Simulation summary

## free-standing HfO2 slab (parent phase: tetragonal P42/nmc, orientation: (112), cation layers: 8), clean surfaces, biaxial strain ε = +1.5%, indices of the 3.6 × 3.6 × 5.2 Å bulk cell
one-shot HSE06 on r2SCAN+rVV10 orbitals and geometries results
remark: not checked against measurements
ΔE_bulk of the parent crystal at the same strain vs. the strain-free m-phase (P21/c): 167.2 meV per cation

## free-standing (100) slab of polar orthorhombic (Pca21) Hf0.5Zr0.5O2 with 6 cation layers, polarization along c, alternating Hf/Zr cation planes, biaxially strained by +3%, bare surfaces
r2SCAN on r2SCAN+rVV10 geometries results
remark: not checked against measurements
ΔE_bulk of the parent crystal at the same strain vs. the strain-free m-phase (P21/c): 126.1 meV per cation

## a free-standing (001) film of 6 cation layers cut from polar orthorhombic (Pca21) ZrO2, polar axis c, at -1.5% biaxial strain, bare, faces named by its polarization as cut
r2SCAN on r2SCAN+rVV10 geometries results
remark: not checked against measurements
ΔE_bulk of the parent crystal at the same strain vs. the strain-free m-phase (P21/c): 79.1 meV per cation